Calculated properties

compound	symmetry	functional	result
Sc(NH<sub>3</sub>)(NH<sub>2</sub>)F<sub>2</sub>	P2<sub>1</sub>/c, monoclinic	r2SCAN+rVV10	n(Sc 3d) per atom summed over filled states 1.1; centroid of the occupied Sc 3d PDOS (E<sub>VBM</sub> = 0) -2.45 eV; n(N 2p) per atom summed over filled states 4.4; centroid of the occupied N 2p PDOS (E<sub>VBM</sub> = 0) -3.04 eV; n(H 1s) per atom summed over filled states 0.4; centroid of the occupied H 1s PDOS (E<sub>VBM</sub> = 0) -5.31 eV
Cs2TlIrCl6	Fm-3m	r2SCAN+rVV10	heat of formation -1.54 eV atom⁻¹
FrHS<sub>2</sub>O<sub>6</sub>F<sub>2</sub>	C2/c, monoclinic	r2SCAN meta-GGA	splitting of the top two valence bands 0.00 eV
LiAg<sub>2</sub>VO<sub>4</sub>	I-4, tetragonal	r2SCAN meta-GGA	calculated lowest direct bandgap 1.98 eV
CdH<sub>2</sub>SBr<sub>2</sub>	Cmc2<sub>1</sub>, orthorhombic	r2SCAN+rVV10	electron effective mass m<sub>n</sub>* (density of states) 0.37 m0; effective density of states at the conduction band edge at 300 K 5.7e+18 per cm³; energy separation to the next conduction band 0.74 eV; effective mass (holes) 2.9 m0; hole DOS effective mass 3.5 m0; N<sub>v</sub> at 300 K 1.7e+20 per cm³
NaAlSeS	I2<sub>1</sub>2<sub>1</sub>2<sub>1</sub>, orthorhombic	r2SCAN shifted to the HSE06 gap	static index of refraction (electronic only) 2.05; high-frequency dielectric constant 4.22; optical constant n at 589 nm 2.13; birefringence in the long-wavelength limit 0.036; refractive-index anisotropy at 589 nm 0.034; ν<sub>d</sub> 20
LaPd2Ga5	Immm	r2SCAN meta-GGA	R at λ = 450 nm 58 %; R at λ = 550 nm 61 %; R at λ = 633 nm 59 %; R at λ = 650 nm 59 %
Y6IrSn2	P-62m	r2SCAN meta-GGA	average Bader charge of Y 1.40 e; average Bader charge of Ir -3.61 e; average Bader charge of Sn -2.40 e